First-principles data

| Crystal | Space group | Case | Method | Remark | Na 1s core-level shift with respect to Na_Cu in the 0 charge state [eV] |
|---|---|---|---|---|---|
| copper oxide (Cu2O) | Pn-3m | (H_i–Na_Cu) defect complex, charge +1, atom: Na with 4 O at 2.16 to 2.33 Å, 1 H at 2.21 Å and 2 Cu at 2.59 to 2.76 Å, part of the defect | PBEsol ΔSCF on r²SCAN geometries | such values missed their lab check, which had only other elements | 0.69 |